We ran HSE06 on SrAl2S4 (I422) (-0.8% biaxial strain in the (110) plane) and found that its calculated direct band gap is 4.979 eV, its E_strained − E_unstrained is 0.919 meV atom⁻¹ and its mean biaxial stress (tension positive) is -0.786 GPa.
When BaTiWO6 (P312) is calculated with HSE06, the E_f is -2.83 eV atom⁻¹.
When monoclinic Ni5PdB6 (Cm) is calculated with PET-OMat-S (machine-learned potential), the mean atomic volume is 9.3 Å3/atom.
When trigonal AlZr (P-3m1) is calculated with HSE06, the calculated E_gap is 0.00 eV. Experimentally, AlZr (Cmcm) has a band gap of 0 eV (metallic, no gap).
We ran LDA on tetragonal Rb2AsF5 (I4mm) (remark: doubtful) and found that its electron effective mass m* is 3.55 m_e.
We ran HSE06 on trigonal ScY2LuO6 (P3m1) and found that its E_f is -3.62 eV atom⁻¹.
We ran HSE06+BSE on alpha-MgCl2 (R-3m) and found that its refractive index at λ = 589 nm from the Bethe–Salpeter equation is 1.853. In experiments on it, the refractive index is 1.675 (at 589 nm).
We ran PBEsol on orthorhombic GaAl2Sb3 (Cmc2_1) and found that its mean atomic volume is 28.9 Å3/atom.